Simulation summary

the gas-phase dissociation In(SH)⁻ → In⁻ + SH by ωB97M-V//ωB97X-D3(BJ) (remark: not checked against measurements; an atom's spin-orbit lowering may be too small) → reaction energy for dissociation at 0 K 3.39 eV